DFT results

WC run on Al₁₂MoNb₂ (Cm, No. 8) (remark: doubtful: it includes the strain energy of another functional's geometry) finished: alloy formation enthalpy from the Cm parent compounds MoAl₄ and NbAl₄ = 6.588 meV atom⁻¹